The (001) surface plane of FeSi-type manganese monosilicide (6.8 Å thick film) was studied in MACE-MPA-0 (machine-learned potential), where its surface energy equals 1.97 J/m².

The (100) surface of Sc4AlN5 in C2/m (18.2 Å film) was studied in PBEsol (remark: doubtful: it includes the strain energy of another functional's geometry), where its surface energy equals 3.50 J/m².

The (010) surface plane of AlGa3As2P2 in #8 (7.9 Å thick film) was studied in PBEsol, where its surface energy equals 0.80 J/m².

Within MACE-MPA-0 (machine-learned potential), the (100) surface plane of ordered NiGe0.5Si0.5 in #4 (9.2 Å thick film) is found to have a surface energy of 0.72 J/m².

The (010) surface of Cu2Al3 in C2/m (8.7 Å film) was studied in EAM (force field), where its surface energy equals 1.39 J/m².

Within revPBE, the (11-20) surface plane of w-boron nitride (12.7 Å thick film) (remark: doubtful: it includes the strain energy of another functional's geometry) is found to have a surface energy of 2.00 J/m².

The (11-20) surface plane of FeNi in #166 (6.2 Å thick film) was studied in PET-OMat-S (machine-learned potential), where its surface energy equals 2.34 J/m².

The (100) surface plane of SnSi2CGe2 in #44 (5.8 Å thick film) was studied in PET-MAD-S 1.6 (machine-learned potential), where its surface energy equals 1.23 J/m².

The (100) surface of Ag2HgSiTe4 in I-42m (9.4 Å film) was studied in PET-MAD-S 1.6 (machine-learned potential), where its surface energy equals 0.40 J/m².

Within PBE, the (11-20) surface plane of AlAgAu in #160 (4.4 Å thick film) (remark: doubtful: it includes the strain energy of another functional's geometry) is found to have a surface energy of 0.92 J/m².

The (11-20) surface of wurtzite CdTe in P63mc (7.0 Å film) was studied in PBE, where its surface energy equals 0.19 J/m².

Within r²SCAN, the (001) surface plane of C49-titanium disilicide (5.3 Å thick film) (remark: doubtful: it includes the strain energy of another functional's geometry) is found to have a surface energy of 1.77 J/m².

The (100) surface plane of PdIrSi2 in #31 (5.2 Å thick film) was studied in LDA (remark: doubtful: it includes the strain energy of another functional's geometry), where its surface energy equals 2.27 J/m².

Within BLYP, the (010) surface plane of PdPtGe2 in #26 (18.4 Å thick film) (remark: doubtful: it includes the strain energy of another functional's geometry) is found to have a surface energy of 0.96 J/m².

The (11-20) surface plane of VFe2N3 in #156 (4.5 Å thick film) was studied in MACE-MPA-0 (machine-learned potential), where its surface energy equals 1.16 J/m².

Within MACE-MPA-0 (machine-learned potential), the (100) surface plane of Al2NiNb in #119 (7.6 Å thick film) is found to have a surface energy of 1.67 J/m².

Within r²SCAN, the (010) surface of CsO in Immm (6.4 Å film) is found to have a surface energy of 0.20 J/m².

The (10-10) surface of Rb2SnF6 in P-3m1 (5.4 Å film) was studied in PBE, where its surface energy equals 0.17 J/m².

The (010) surface plane of ordered RhSi0.5Ge0.5 in #26 (6.4 Å thick film) was studied in PET-OMAD-S (machine-learned potential), where its surface energy equals 2.37 J/m².

The (010) surface plane of ZrHfN in #65 (11.5 Å thick film) was studied in PET-MAD-S 1.6 (machine-learned potential), where its surface energy equals 2.33 J/m².

The (010) surface plane of Cr2Nb2CN in #11 (6.1 Å thick film) was studied in r²SCAN (remark: doubtful: it includes the strain energy of another functional's geometry), where its surface energy equals 3.24 J/m².

Within PET-MAD-S 1.6 (machine-learned potential), the (001) surface plane of β-silver telluride (11.4 Å thick film) is found to have a surface energy of 0.40 J/m².

Within PET-OMat-S (machine-learned potential), the (100) surface plane of VTaN in #129 (6.1 Å thick film) is found to have a surface energy of 2.72 J/m².

The (11-20) surface plane of Al2Co in #164 (4.1 Å thick film) was studied in PBEsol, where its surface energy equals 1.76 J/m².

Within MEAM (force field), the (10-10) surface plane of hcp cobalt (6.5 Å thick film) is found to have a surface energy of 2.12 J/m². In the lab, Co (β (HCP), P63/mmc) shows a mean surface energy of 2.1 J/m².

The (10-10) surface plane of InBi (indium bismuthide) in #194 (14.4 Å thick film) was studied in PBEsol, where its surface energy equals 0.27 J/m².

The (110) surface plane of antifluorite potassium oxide (11.2 Å thick film) was studied in r2SCAN+D3(BJ)-ATM, where its surface energy equals 0.49 J/m².

The (010) surface plane of ordered In0.5Ga0.5As in #8 (4.2 Å thick film) was studied in PET-OMat-S (machine-learned potential), where its surface energy equals 0.39 J/m².

The (010) surface plane of CuCo9 in #38 (18.8 Å thick film) was studied in LDA (remark: doubtful: it includes the strain energy of another functional's geometry), where its surface energy equals 3.83 J/m².

Within PBE, the (11-20) surface plane of h-magnesium oxide in #194 (3.5 Å thick film) is found to have a surface energy of 1.13 J/m². In the lab, MgO (Fm-3m) shows a mean surface energy of 1 J/m² (298 K, in vacuum or inert gas).

Within PBE, the (010) surface plane of AlGaCu2O4 in #12 (5.9 Å thick film) is found to have a surface energy of 0.96 J/m².

Within optB88-vdW, the (110) surface plane of TaTiC2 in #123 (13.3 Å thick film) (remark: doubtful: it includes the strain energy of another functional's geometry) is found to have a surface energy of 1.87 J/m².